Compound & Symmetry & Theory & Result \\
\hline
Hg$_{3}$KF$_{7}$ & No. 12 & r²SCAN & electron density of states mass 0.43 m_e; effective density of conduction states at 300 K 7.2e+18 per cm³; distance to the next conduction band 3.66 eV; hole mass 3.9 m_e; hole density of states mass 7.4 m_e; effective density of valence states at 300 K 5e+20 per cm³ \\
ZrPd2Al5 & I4/mmm & r²SCAN & quadrupole coupling size (Pd) 3.00 MHz; highest NQR line (Pd) 0.901 MHz \\